Crystal & Case & Theory & Remark & Result \\
\hline
gas-phase reaction SnCl2(C2H4) → SnCl2 + C2H4 & - & r2SCAN-D4//PBE0-D3(BJ) & not checked against measurements; a ligand is only loosely held & bond dissociation enthalpy at 298 K 33.8 kJ mol⁻¹ \\
gas-phase reaction ZnMe(NCO) → ZnMe + NCO & - & ωB97M(2)//PBE0-D3(BJ) & not checked against measurements & bond dissociation enthalpy at 298 K 454.3 kJ mol⁻¹ \\
gas-phase reaction Sn(NMe2)3 → Sn(NMe2)2 + NMe2 & - & CCSD(T)//PBE0-D3(BJ) & not checked against measurements & bond dissociation enthalpy at 298 K 78.2 kJ mol⁻¹ \\
gas-phase reaction ZnCl(OMe) → Zn(OMe) + Cl & - & ωB97M-V//PBE0-D3(BJ) & - & bond dissociation enthalpy at 298 K 437.4 kJ mol⁻¹; reaction Gibbs free energy at 298 K and 1 bar 398 kJ mol⁻¹; reaction Gibbs free energy at 500 K and 1 bar 371 kJ mol⁻¹; reaction Gibbs free energy at 700 K and 1 bar 343 kJ mol⁻¹ \\
gas-phase reaction RhCp(CO)(PH3) → RhCp(PH3) + CO & - & ωB97M-V//PBE0-D3(BJ) & not checked against measurements; unsure, as CCSD(T) disagrees; a species has a lower, rearranged form & bond dissociation enthalpy at 298 K 217.4 kJ mol⁻¹; reaction Gibbs free energy at 298 K and 1 bar 167 kJ mol⁻¹; reaction Gibbs free energy at 500 K and 1 bar 133 kJ mol⁻¹; reaction Gibbs free energy at 700 K and 1 bar 99 kJ mol⁻¹ \\
gas-phase reaction AlCpMe2 → AlMe2 + Cp & - & ωB97M(2)//PBE0-D3(BJ) & not checked against measurements & bond dissociation enthalpy at 298 K 342.9 kJ mol⁻¹ \\
gas-phase reaction AuMe(vtms) → AuMe + SiMe3(vinyl) & vtms: vinyltrimethylsilane & r2SCAN-D4//PBE0-D3(BJ) & this method missed its lab check & bond dissociation enthalpy at 298 K 133.5 kJ mol⁻¹ \\
the gas-phase reaction P(nPr)Cl2 → PCl2 + nPr & - & PBE0-D3(BJ) & - & bond dissociation enthalpy at 298 K 276.6 kJ mol⁻¹; reaction entropy ΔS$_{r}$ (298 K, 1 bar) 189 J/(mol K) \\
gas-phase reaction ZrFCl3 → ZrCl3 + F & - & r2SCAN-D4//PBE0-D3(BJ) & not checked against measurements & bond dissociation enthalpy at 298 K 634.6 kJ mol⁻¹ \\
gas-phase reaction GeCl3(NCO) → GeCl3 + NCO & - & r2SCAN-D4//PBE0-D3(BJ) & not checked against measurements & bond dissociation enthalpy at 298 K 357.8 kJ mol⁻¹ \\
gas-phase reaction Sc(NH2)3 → Sc(NH2)2 + NH2 & - & r2SCAN-D4//PBE0-D3(BJ) & not checked against measurements & bond dissociation enthalpy at 298 K 411.6 kJ mol⁻¹ \\
the gas-phase reaction Ga(dmamp) → Ga + dmamp & dmamp: 1-dimethylamino-2-methyl-2-propoxo & ωB97M(2)//PBE0-D3(BJ) & not checked against measurements & bond dissociation enthalpy at 298 K 437.9 kJ mol⁻¹ \\
the gas-phase reaction SeH(NH2) → SeH + NH2 & - & ωB97M-V//PBE0-D3(BJ) & not checked against measurements & bond dissociation enthalpy at 298 K 233.3 kJ mol⁻¹; reaction Gibbs free energy at 298 K and 1 bar 192 kJ mol⁻¹; reaction Gibbs free energy at 500 K and 1 bar 163 kJ mol⁻¹; reaction Gibbs free energy at 700 K and 1 bar 134 kJ mol⁻¹ \\
the gas-phase reaction Ga(hfac) → Ga + hfac & hfac: hexafluoroacetylacetonato & r2SCAN-D4//PBE0-D3(BJ) & not checked against measurements & bond dissociation enthalpy at 298 K 445.4 kJ mol⁻¹ \\
the gas-phase reaction Ru(acac)3 → Ru(acac)2 + acac & acac: acetylacetonato & ωB97M(2)//PBE0-D3(BJ) & not checked against measurements & bond dissociation enthalpy at 298 K 340.5 kJ mol⁻¹ \\
gas-phase reaction GeHI3 → GeI3 + H & - & ωB97M-V//PBE0-D3(BJ) & - & bond dissociation enthalpy at 298 K 291.7 kJ mol⁻¹; reaction Gibbs free energy at 298 K and 1 bar 256 kJ mol⁻¹; reaction Gibbs free energy at 500 K and 1 bar 231 kJ mol⁻¹; reaction Gibbs free energy at 700 K and 1 bar 206 kJ mol⁻¹ \\